- orthorhombic LaNi<sub>2</sub>PC in Cmcm: PBEsol incompressibility 148 GPa
- trigonal MoTa<sub>2</sub>V<sub>3</sub>C<sub>3</sub> in P3m1: HSE06 electronic density of states near the Fermi level (within about 0.2 eV) 0.335 states/eV per atom
- TiZnIn2 in P4/mmm: PBEsol (remark: without LO-TO splitting) top zone-centre optical mode 240 cm^-1
- trigonal Hf<sub>2</sub>Ta<sub>3</sub>WC<sub>6</sub> in P-3m1: PBEsol mean atomic volume 11.2 A^3/atom
- Na2InAsIBr5 in P1: PBEsol incompressibility 18 GPa
- KNCO in R3m: LDA ΔH<sub>f</sub> -1.11 eV atom⁻¹
- monoclinic Au<sub>3</sub>Sn<sub>6</sub>BiSb<sub>2</sub> in C2/m, -0.75% uniaxial strain along [001]: HSE06 mean atomic volume 25.9 A^3/atom
- cubic MgSnF<sub>6</sub> in Fm-3m: PBEsol+D3(BJ)-ATM (remark: without LO-TO splitting) top zone-centre optical mode 647 cm^-1